First-principles data

formula; space group; method; result
monoclinic SrAl2TiO6; C2/c; r2SCAN+SOC; "energy separation of the spin-split valence bands 0.00 meV; coefficient α of the SOC-induced valence-band spin splitting 0.00 eV Å; spin splitting of the conduction band 0.00 meV; CB spin-splitting coefficient α 0.00 eV Å"
orthorhombic Ca3GaGe3; Imm2; DFT-r2SCAN; "real permittivity ε′ at 633 nm 8.1; imaginary part of the dielectric function at 633 nm 7.9"
monoclinic Ba2MnRuO6; C2/m; r2SCAN+U shifted to the HSE06 gap; "index of refraction for b-polarized light (589 nm) 2.40; index of refraction along a at a wavelength of 589 nm 2.60; n(589 nm, E ⊥ ab) 3.05"
monoclinic LiPaI6; C2; r2SCAN+rVV10; "shortest Li–I distance 2.86 Å; shortest Pa–I distance 2.92 Å"
Ag3Zn; P4/mmm; DFT-r2SCAN; "ħω_p 8.88 eV; root mean square (RMS) electron velocity on the Fermi surface 13.6 ×10⁵ m/s; ρ_0λ product 8.85 ×10⁻¹⁶ Ω m²; ħω_p,min 8.84 eV; plasma frequency along the direction where it is highest 8.95 eV; product of bulk resistivity and mean free path (ρ_0λ) along the optimal axis 8.67 ×10⁻¹⁶ Ω m²"
tetragonal La2Ir3PdAl4; P-4m2; DFT-r2SCAN; "reflectance at 450 nm 56 %; reflectance at 550 nm 51 %; reflectance at 633 nm 52 %; reflectance at 650 nm 52 %"
Sr2PmPaS6; P21/c; r2SCAN+rVV10; "mean Bader effective charge Q_B of Sr 1.57 e; mean Bader effective charge Q_B of Pm 1.96 e; mean Bader effective charge Q_B of Pa 2.37 e; mean Bader effective charge Q_B of S -1.24 e"
monoclinic CuAu5Ga4; C2/m; DFT-r2SCAN; "avg. Bader vol. (Cu) 14.1 Å^3; avg. Bader vol. (Au) 21.2 Å^3; avg. Bader vol. (Ga) 14.3 Å^3"
cubic In3Si23; Pm-3n; DFT-r2SCAN; "elastic shear modulus 52.0 GPa; elastic modulus (E) 130 GPa; Poisson coefficient 0.25; mass per unit volume 3.11 g/cm³; bulk modulus 87.1 GPa; elastic anisotropy index Aᵁ 0.03"
Y5Ag4Au; P4/mmm; DFT-r2SCAN; volume per atom 23.7 A^3/atom
monoclinic BaTlInAs2; C2/m; r2SCAN+rVV10; CBM effective mass 0.54 mₑ
CaNi2Cu3; P6/mmm; DFT-r2SCAN; "Ca 3d partial density of states at the Fermi level per eV per Ca atom 0.19; Ni 3d partial density of states at the Fermi level per eV per Ni atom 0.64; Cu 3d partial density of states at the Fermi level per eV per Cu atom 0.11"
SrPdCuGa; R3m; DFT-r2SCAN; "Sr 4d partial density of states at the Fermi level per eV per Sr atom 0.34; Pd 4d partial density of states at the Fermi level per eV per Pd atom 0.22; Cu 3d partial density of states at the Fermi level per eV per Cu atom 0.10; Ga 4s partial density of states at the Fermi level per eV per Ga atom 0.047; Ga 4p partial density of states at the Fermi level per eV per Ga atom 0.77"
monoclinic ScW2Mo8; C2/m; DFT-r2SCAN; "free-carrier plasma energy without interband screening 5.42 eV; minimum unscreened plasma energy over polarizations 4.77 eV; lowest plasmon excitation energy 11.02 eV; negative of the ratio of the real to the imaginary part of the permittivity at 633 nm 0.05; fraction of incident sunlight absorbed by an opaque specimen 34 %; T_lum (film thickness 10 nm) 14 %"
tetragonal ScZr4Cu; P4/mmm; DFT-r2SCAN; "avg. Bader vol. (Sc) 15.9 Å^3; avg. Bader vol. (Zr) 23.1 Å^3; avg. Bader vol. (Cu) 19.7 Å^3"
rhombohedral InSbS2; R-3m; r2SCAN+rVV10; "CIE 1976 lightness 72; CIELAB a* -4; CIELAB b* 6; chroma (C*_ab) 7"
tetragonal RbAu3Tl4; P4/mmm; DFT-r2SCAN; volume per atom 28.5 A^3/atom
C5H4O2N2; P21/m; r2SCAN+rVV10; "shortest H–O distance 1.05 Å; shortest C–H distance 1.08 Å; shortest C–O distance 1.22 Å; shortest C–N distance 1.33 Å"
orthorhombic Cu2P8Se3I2; Pbcm; r2SCAN+rVV10; "number of 3d electrons per copper atom in filled states 9.7; band center ε_3d − E_VBM of occupied Cu states -1.97 eV; number of 3p electrons per phosphorus atom in filled states 3.3; number of 4p electrons per selenium atom in filled states 4.2; number of 5p electrons per iodine atom in filled states 5.5; band center ε_5p − E_VBM of occupied I states -1.89 eV"
orthorhombic Pd5Au6Bi; Immm; DFT-r2SCAN; "real permittivity ε′ at 633 nm -9.2; imaginary part of the dielectric function at 633 nm 17"
BaCaIn2Sn2; P-3m1; DFT-r2SCAN; (ρλ)_max (worst transport axis) 30.5 ×10⁻¹⁶ Ω m²
tetragonal NiPd2Pt9; P4/mmm; DFT-r2SCAN; total DOS at the Fermi energy calculated with SOC 1.41 per eV per atom
triclinic LiCaP3O9; P-1; DFT-r2SCAN; "principal EFG component V_zz at the Li site 0.083 ×10²¹ V/m²; Li-site field-gradient asymmetry parameter 0.97; magnitude of the Li quadrupole coupling constant 0.080 MHz; max. NQR freq. (Li) 0.046 MHz; principal EFG component V_zz at the Ca site 3.24 ×10²¹ V/m²; Ca-site field-gradient asymmetry parameter 0.37"
orthorhombic SrSO4 (strontium sulfate); Cmcm; DFT-r2SCAN; CBM effective mass 0.51 mₑ
orthorhombic Hf4IrCu; Cmmm; DFT-r2SCAN; mean imaginary dielectric constant ε₂ due to interband transitions at wavelengths of 800 to 2500 nm 47
tetragonal Sc2Au6Zn; P42/mnm; DFT-r2SCAN; "hyperbolic bandwidth 0.00 eV; mean imaginary dielectric constant ε₂ due to interband transitions at wavelengths of 800 to 2500 nm 54"
orthorhombic Na3WO4F; Pnma; DFT-r2SCAN; "avg. Bader vol. (Na) 8.5 Å^3; avg. Bader vol. (W) 12.2 Å^3; avg. Bader vol. (O) 20.2 Å^3; avg. Bader vol. (F) 14.9 Å^3"
rhombohedral K4CePa3N8; R-3m; DFT-r2SCAN; calculated bandgap energy 0.00 eV
C20H16Br2CuN8O8; P-1; r2SCAN+rVV10; "number of 2p electrons per nitrogen atom in filled states 3.7; band center ε_2p − E_VBM of occupied N states -5.86 eV; number of 1s electrons per hydrogen atom in filled states 0.6; band center ε_1s − E_VBM of occupied H states -7.52 eV; number of 4p electrons per bromine atom in filled states 4.9; band center ε_4p − E_VBM of occupied Br states -2.66 eV"
RbK3Ag2Bi2; Pm; r2SCAN+rVV10; CBM effective mass 0.24 mₑ
orthorhombic ordered Sr0.5Ca0.5Zn5; Pmmm; DFT-r2SCAN; "ħω_p 5.70 eV; root mean square (RMS) electron velocity on the Fermi surface 8.25 ×10⁵ m/s; ρ_0λ product 13.3 ×10⁻¹⁶ Ω m²; ħω_p,min 5.11 eV; plasma frequency along the direction where it is highest 6.53 eV; product of bulk resistivity and mean free path (ρ_0λ) along the optimal axis 11.2 ×10⁻¹⁶ Ω m²"
orthorhombic Cr2B3; Cmcm; DFT-r2SCAN; "avg. Bader vol. (Cr) 8.5 Å^3; avg. Bader vol. (B) 7.6 Å^3"